Calculated properties

[r2SCAN] Ge3Se4 [C2/m, #12], +1.6% biaxial strain parallel to (010): electronic density of states near the Fermi level (within about 0.2 eV) = 0.346 states/eV per atom, E(ε) − E(0) = 3.165 meV per atom, ⟨σ∥⟩ (tension positive) = 1.450 GPa
[PBEsol] MoCoGaC [P-3m1, #164] (remark: without LO-TO splitting): highest-frequency Γ mode without LO–TO splitting = 683 1/cm
[PET-OMat-S (machine-learned potential)] WMnGaC [P-6m2, #187]: VRH shear modulus G = 87.83 GPa, Hill-averaged Young's modulus = 227.3 GPa, elastic modulus C11 = 299.6 GPa, elastic modulus C12 = 130.7 GPa, elastic modulus C13 = 136.1 GPa, elastic modulus C33 = 254.7 GPa
[HSEsol] Ca2TiO4 [P4_122, #91]: calculated E_gap = 4.87 eV
[SG4] CdInSbTe [R3m, #160] (remark: doubtful: the gap is so narrow that the bands may be crossed or inverted): calculated smallest valence-to-conduction band gap at the same k-point = 0.142 eV
[HSE06+D3] silver antimony disulfide [Pnma, #62]: calculated density = 5.242 g/cm^3, average nearest-neighbor distance = 2.469 Å, lattice constant a = 6.253 Å, b-axis length = 3.841 Å, cell parameter along the c axis = 15.50 Å, ⟨d⟩ from the Ag site to its 4 NNs = 2.565 Å [experiment: AgSbS2 (miargyrite, C2/c): density = 5.2 g/cm³]
[SevenNet-0 (machine-learned potential)] BaLi4GeSi2 [P4/mmm, #123] (remark: doubtful: it relaxed to a cell whose proportions differ from the given one's by over 8%; without LO-TO splitting): highest-frequency Γ mode without LO–TO splitting = 415 1/cm
[WC] MnCo2Al [Pm-3m, #221]: calculated E_gap = 0.00 eV